First-principles data

crystal, space group, case, functional, remark, result
Mn4AuC2As, No. 187, -, vdW-DF-cx, -, spin polarisation of the electronic states near the Fermi level -47.61 %; largest atomic spin magnetic moment 2.320 μ_B
Mn6NiBi2, No. 189, -, DFT (r2SCAN), doubtful, spin polarisation of the electronic states near the Fermi level 26.00 %
Rb2VBr5, No. 107, "under uniaxial strain of -2.4% in the [001] direction, other dimensions fixed", WC, -, spin polarisation of the electronic states near the Fermi level 100 %; largest atomic spin magnetic moment 1.827 μ_B
VSn3S3Se5, Pm, -, r2SCAN+rVV10, -, spin polarisation of the electronic states near the Fermi level 57.29 %; largest atomic spin magnetic moment 1.258 μ_B
Rh3VAs4, Pm, -, DFT-PBEsol, -, spin polarisation of the electronic states near the Fermi level -13.40 %; modulus of rigidity (Hill average) 66.98 GPa; VRH-averaged elastic modulus E 178.0 GPa; largest atomic spin magnetic moment 0.334 μ_B; Poisson's ratio (Hill) 0.328; longitudinal acoustic velocity (polycrystalline average) 5.388 km s⁻¹
Yb2Eu2Bi2O, No. 139, ε_biax = +4.5% in the (001) plane, DFT (r2SCAN), 4f moments left out, spin polarisation of the electronic states near the Fermi level 98.84 %; largest atomic spin magnetic moment 6.573 μ_B
Mg3CoO6, No. 148, -, DFT-PBEsol, -, spin polarisation of the electronic states near the Fermi level -74.18 %; largest atomic spin magnetic moment 1.403 μ_B
BaFeGeO6, No. 149, in the unit cell of BaRuGeO6, DFT (r2SCAN), -, spin polarisation of the electronic states near the Fermi level 81.30 %; largest atomic spin magnetic moment 2.528 μ_B
Sr2HfNiO6, No. 123, ε_biax = -2.25% in the (110) plane, DFT (LDA), -, spin polarisation of the electronic states near the Fermi level -9.66 %; largest atomic spin magnetic moment 0.067 μ_B
Cu4Co8Sn3Si, No. 166, pressure: 4 GPa, DFT-PBEsol, -, spin polarisation of the electronic states near the Fermi level -3.21 %; largest atomic spin magnetic moment 0.179 μ_B
MnCr6Al6, No. 71, in the unit cell of MnCr6Ga6, DFT (LDA), doubtful, spin polarisation of the electronic states near the Fermi level 7.08 %
Sr2RhCoN, No. 123, -, DFT-PBEsol, -, spin polarisation of the electronic states near the Fermi level -68.72 %; modulus of rigidity (Hill average) 35.66 GPa; VRH-averaged elastic modulus E 91.54 GPa; elastic modulus C11 112.7 GPa; elastic modulus C12 21.85 GPa; elastic modulus C13 31.18 GPa